Simulation summary

| compound | space group | system | method | remark | IP [eV] |
|---|---|---|---|---|---|
| ilmenite-type zinc metasilicate | R$\bar{3}$ | (11$\bar{2}$0) facet, 9.5 Å thick layer | TM | - | 7.12 |
| Ga5N2As2Sb | R3m | (11-20) surface, 7.4 Å film | WC | - | 4.85 |
| germanium monosulfide | - | two-dimensional (2D) nanosheet | DFT (LDA) | doubtful | 6.67 |
| ullmannite-type IrBiTe | - | (001) facet, 16.3 Å thick layer | TASK | - | 4.60 |
| F6 Pb2 Sr1 | Immm | (100) facet, 8.3 Å thick layer | hybrid DFT (HSE06) | - | 7.20 |
| Al1 Ba1 Ga1 Te4 | - | thin film exposing the (100) face, approximately 8 Å thick, indexed in the unit cell of the ordered structure | HSEsol | - | 5.92 |
| Ga1 I4 Y1 | C2/m | two-dimensional (2D) nanosheet, 1L | DFT (LDA) | - | 5.62 |
| Al2 In1 P2 Sb1 | P3m1 | (11$\bar{2}$0) facet, 4.1 Å thick layer | DFT (r2SCAN) | - | 5.76 |
| ordered Cs$_{0.4}$Li$_{0.6}$At | C2/m | (010) facet, 4.8 Å thick layer | hybrid DFT (HSE06) | - | 6.46 |
| Ba2Se3 | P-1 | (010) surface, 14.7 Å film | HISS | - | 4.17 |
| Al2 Ga2 N1 P3 | R3m | (11$\bar{2}$0) facet, 9.2 Å thick layer | r2SCAN+D3(BJ) | - | 5.51 |
| As2 Ga3 P1 | - | thin film exposing the (010) face, approximately 10 Å in thickness, {10-10}-oriented in the parent hexagonal frame, antimony in place of the outermost arsenic | optB86b-vdW | - | 4.07 |
| F6 Ni1 Pd1 | R$\bar{3}$ | (10$\bar{1}$0) facet, 7.1 Å thick layer | hybrid DFT (HSE06) | - | 8.53 |
| H4 K2 Mg1 | I4/mmm | (001) facet, 13.4 Å thick layer | HSEsol | - | 4.20 |
| Ca1 F6 Mn1 | C2/m | (100) facet, 11.7 Å thick layer | DFT (r2SCAN) | - | 9.02 |
| ordered SnSe$_{1.5}$Te$_{0.5}$ | Pmn2$_{1}$ | two-dimensional (2D) nanosheet, 2 layers thick | r2SCAN+D3(BJ) | doubtful | 5.42 |